First-principles data

crystal & theory & shear modulus of elasticity [GPa] & Young's modulus E [GPa] \\
\hline
alumotantite (AlTaO4) & r²SCAN & 143 & 363 \\